Calculated properties

Formula, Case, Theory, Remark, Binding energy (positive if bound) relative to a free H atom and a free F atom (charge +2 before and after) [eV], Binding energy (positive if bound) relative to a free H atom and a free F atom (Fermi level at the VBM of amorphous InGaZnO4) [eV], Binding energy (positive if bound) relative to a free H atom and a free F atom (Fermi level at mid-gap of amorphous InGaZnO4) [eV], Binding energy (positive if bound) relative to a free H atom and a free F atom (Fermi level at the CBM of amorphous InGaZnO4) [eV]
"O-vacancy defect with H and F added, near the a-Al2O3/a-InGaZnO4 heterointerface", 1.5 Å into the amorphous InGaZnO4 from interface 1, HSE06 hybrid DFT, one site in one model; a nearby site is lower; a lower state of another sort isn't counted; a lower structure may be missing; not checked against measurements, 8.40, 8.40, 8.40, 8.40